DFT results

compound & symmetry & system & theory & E_vac − EF [eV] \\
\hline
InSbTe3 & R3m & two-dimensional (2D) nanosheet, 2L & PBE+D3(BJ) & 4.5 \\
AgPb & - & thin film exposing the (110) face, approx. thickness 13 Å, Au instead of the outermost Ag & BLYP & 3.8 \\